Simulation summary

We ran r²SCAN and r²SCAN+rVV10 on Sb2Se3 [R-3c] (remark: has imaginary modes) and found that its high-frequency dielectric constant ε_∞ is 20.3, its real part of the refractive index is 4.51, its Δn is 0.127, its below-gap reflectance is 0.405, its high-frequency polarizability α_∞ is 30.8 Å³ per formula unit and its highest polar LO phonon frequency is 182 1/cm. Experimentally, Sb2Se3 (Pnma) has an electronic permittivity of 13.7 (in the basal plane). Experimentally, Sb2Se3 (amorphous) has a refractive index of 3.285 (at 1550 nm, ellipsometry).
We ran r²SCAN with spin–orbit coupling on electrons in the conduction band of ordered Sr0.8Ca0.2O [I4/m] and found that its 300 K Seebeck coefficient when doped to 1e+18 carriers per cubic centimeter is -521 μV/K, its 300 K Seebeck coefficient when doped to 1e+19 carriers per cubic centimeter is -325 μV/K, its 300 K Seebeck coefficient when doped to 1e+20 carriers per cubic centimeter is -144 μV/K and its 300 K Seebeck coefficient when doped to 1e+21 carriers per cubic centimeter is -36 μV/K.
When electrons in the conduction band of Ba2HfSe2S2 [I4/mmm] is calculated with r²SCAN with spin–orbit coupling (remark: The undoped crystal's own electrons and holes change the coefficient by 10 μV/K or more up to 10¹⁸ per cm³ at 900 K, and the second set's often at heavier doping and lower temperature too. Those values hang on the gap, and on giving electrons and holes the same relaxation time. r2SCAN usually makes a gap too narrow. HSE06 gives these bands a gap of 1.27 eV), the 300 K Seebeck coefficient when doped to 1e+18 carriers per cubic centimeter is -447 μV/K, the 300 K Seebeck coefficient when doped to 1e+19 carriers per cubic centimeter is -249 μV/K and the 300 K Seebeck coefficient when doped to 1e+20 carriers per cubic centimeter is -68 μV/K.
When Na2CrCl4 [P2_1/c] is calculated with r²SCAN+U, the F_vib including zero-point energy at 50 K is 28 meV atom⁻¹, the F_vib including zero-point energy at 100 K is 24 meV atom⁻¹, the F_vib including zero-point energy at 200 K is 3 meV atom⁻¹, the F_vib including zero-point energy at 298 K is -29 meV atom⁻¹, the F_vib including zero-point energy at 600 K is -170 meV atom⁻¹ and the F_vib including zero-point energy at 1000 K is -417 meV atom⁻¹.